1. bare TiN(100) versus amorphous Si3N4 with 4.3 NH2 and 4.3 NH per nm², initial uptake of RuO4 after the inhibitor 1,3-dimethylimidazol-2-ylidene (100 Pa; a full layer wherever it stays), precursor at 10 Pa: transition-state theory on optB88-vdW//r2SCAN+rVV10 (no better than guessing on published processes) (remark: r2SCAN+rVV10 missed its lab check on sticking probabilities; first steps on ideal surfaces, not a film's selectivity; one patch of a glass that a learned potential made; the limits are for a further step that takes 1 s or no time; the slab has a lower form; this approach missed its lab check on selectivity; uptake on TiN(100) is rough) lower-bound estimate of the decadic logarithm of the uptake-rate ratio of TiN(100) to Si3N4 at 350 °C 6.7, upper estimate of the log10 relative uptake rate, TiN (100) versus Si3N4, at 350 °C 8.4